Calculated properties

[RPBE] Sn_3 cluster on the clean ZrN(100) surface, not reacted with the substrate (remark: the same calculation in r2SCAN+rVV10 missed its lab check; the program warned about an electronic state): E_upright/heaped − E_flat = 0.24 eV
[PBEsol] cluster of 3 Re atoms on Pt(111), not reacted with the substrate (remark: the same calculation in r2SCAN+rVV10 missed its lab check): E_upright/heaped − E_flat = 1.49 eV
[RPBE] Fe_6 cluster on the clean TaC(100) surface, not reacted with the substrate (remark: the same calculation in r2SCAN+rVV10 missed its lab check; a larger cell may hold a lower, longer shape): E_upright/heaped − E_flat = -0.01 eV
[PBEsol] cluster of 3 Ir atoms on the bare monoclinic WO3(001) surface, not reacted with the substrate (remark: the same calculation in r2SCAN+rVV10 missed its lab check): E_upright/heaped − E_flat = 0.90 eV
[rev-vdW-DF2] Mg2 adsorbed on single-layer 1T-HfS2, not reacted with the substrate (remark: the same calculation in r2SCAN+rVV10 missed its lab check): E_upright/heaped − E_flat = 0.34 eV
[r²SCAN+rVV10] Ni_4 on β-Si3N4(10-10) (4.5 NH2 nm⁻² and 4.5 NH nm⁻²), not reacted with the substrate (remark: this method missed its lab check; an atom lies within the surface; a lower flat form between the capping groups may have been missed): E_upright/heaped − E_flat = -0.56 eV
[r²SCAN+rVV10] Au_4 cluster on TiN(111) with F at 100% of the next-layer N sites, not reacted with the substrate (remark: this method missed its lab check; a larger cell may hold a lower, longer shape; rests on an intact structure that is metastable against reacting with the surface; an idealized termination): E_upright/heaped − E_flat = -0.04 eV
[RPBE] a 6-atom Mn cluster on Mo(110), unreacted with the surface (remark: the same calculation in r2SCAN+rVV10 missed its lab check): E_upright/heaped − E_flat = 1.10 eV